crystal; symmetry; system; functional; result
As4MoNb; P2/m; -; revTPSS; DOS near EF (about ±0.4 eV) 0.367 states/eV per atom
Ga5NAs4; Imm2; -; HSE12s; DOS near EF (about ±0.4 eV) 0.010 states/eV per atom
Al8Fe4Zr; I4/mmm; Fe_Al⁰ (12-fold site), 26 atoms/cell; DFT-r2SCAN; "DOS near EF (about ±0.4 eV) 0.426 states/eV per atom; spin polarisation near the Fermi level -21.19 %; M_tot per cell 16.55 μ_B; largest single-site spin moment (m_max) 2.697 μ_B"
Hf2Sb3Sc3; P6_3/mcm; In_Sb, 1 in every 12 substituted; mBEEF; DOS near EF (about ±0.4 eV) 0.663 states/eV per atom
Au2Cu16Pt3Zn3; P1; middle pair; DFT-r2SCAN; DOS near EF (about ±0.4 eV) 0.330 states/eV per atom
MnFeSi2; P4/mmm; -; optPBE-vdW; DOS near EF (about ±0.4 eV) 0.725 states/eV per atom
Ta3TiV8; P3m1; Vac_Ta⁰ (next to 1 Ta, 3 Ti and 12 V), 36 atoms/cell; DFT-r2SCAN; DOS near EF (about ±0.4 eV) 1.152 states/eV per atom
As4La2Rh3V; P-4m2; Vac_La⁰, 30 atoms/cell; DFT-r2SCAN; "DOS near EF (about ±0.4 eV) 0.497 states/eV per atom; spin polarisation near the Fermi level 3.47 %; M_tot per cell 6.488 μ_B; largest single-site spin moment (m_max) 2.196 μ_B"
ordered In2SSe0.5Te1.5; Imm2; -; DFT-r2SCAN; DOS near EF (about ±0.4 eV) 0.337 states/eV per atom
Ba2Ga3Pt4Sb; C222; -; DFT-HSE06; DOS near EF (about ±0.4 eV) 0.318 states/eV per atom
CoHfSi; Pnma; Au_Co, 1 in every 8 substituted; vdW-DF-cx; DOS near EF (about ±0.4 eV) 0.665 states/eV per atom
Al6AuBa; P4/mmm; V_Al⁰ (5-fold site), 32 atoms/cell; SCAN+rVV10; DOS near EF (about ±0.4 eV) 0.276 states/eV per atom